HSE06+D3 gives CaSb2Te4 (R-3m) a calculated bandgap energy of 0.66 eV. r2SCAN+rVV10 gives Ag8Se (I4/mmm) a calculated bandgap energy of 0.00 eV. HSE06 predicts that MgC4N2H4Cl2 (Cmmm) has a calculated bandgap energy of 3.90 eV. HSE06 gives Mg2GaSbN4 (Pmn2_1) a calculated bandgap energy of 2.68 eV. r²SCAN predicts that ScMgIn (P6_3/mmc) has a calculated bandgap energy of 0.00 eV. HSE06 gives copper tantalum telluride (P-43m) a calculated bandgap energy of 1.86 eV. HSE06 predicts that Ba4SiP4 (P-43n) has a calculated bandgap energy of 1.74 eV. r²SCAN predicts that Cu3TaTe2S2 (Cmm2) has a calculated bandgap energy of 1.40 eV. G0W0 with spin-orbit coupling gives Mg3HgSe4 (I-42m) a calculated bandgap energy of 3.03 eV. r2SCAN0 predicts that GaSiO3 (P-31m) has a calculated bandgap energy of 6.67 eV. DD-r2SCANH with spin-orbit coupling gives Ca2LaSbO6 (P21/c) a calculated bandgap energy of 6.62 eV. HSE06 gives AgNpSe2 (P2_1/c) a calculated bandgap energy of 1.43 eV. In the lab, ZnTe (F-43m) shows a band gap of 2.26 eV (bulk). HSE06 gives cubic zinc telluride a calculated bandgap energy of 2.30 eV. HSE06 predicts that Cd3ZnSe4 (P-43m) has a calculated bandgap energy of 1.65 eV. HSE06 predicts that Dy2Ge2O7 (C2/m) (remark: 4f levels left out) has a calculated bandgap energy of 5.85 eV. HSE06 predicts that Sr3MoN4 (Pbca) has a calculated bandgap energy of 3.28 eV. HSE06 predicts that CuInTeS (Cc) has a calculated bandgap energy of 1.11 eV. r²SCAN predicts that Zr2TiSi2 (P4/mbm) has a calculated bandgap energy of 0.00 eV. HSE06 gives Cu2Ga2Te3S (Fmm2) a calculated bandgap energy of 0.64 eV. r²SCAN gives Li2HfO3 (C2/c) a calculated bandgap energy of 4.93 eV. r²SCAN gives Th2Mo2C3 (C2/m) a calculated bandgap energy of 0.00 eV. r2SCAN+rVV10 gives lanthanum cerate (Fd-3m) a calculated bandgap energy of 2.53 eV. PBEsol gives Sc2Rh3Ge5 (C2/c) a calculated bandgap energy of 0.00 eV. r²SCAN gives Y4HfN5 (I4/m) a calculated bandgap energy of 0.00 eV.